formula & system & theory & remark & thermochemical threshold energy at 0 K [eV] \\
\hline
the gas-phase dissociative ionization e⁻ + 2-C5F8 → CF3CF2CCCF2⁺ + F + 2 e⁻ & parent molecule: octafluoro-2-pentyne & PBE0-D3(BJ)//ωB97X-D3(BJ) & - & 13.30 \\
Cl⁻ production by DEA to gas-phase TiFCl₂ with TiFCl as the neutral fragment & - & PBE0-D3(BJ)//ωB97X-D3(BJ) & not checked against measurements & 1.13 \\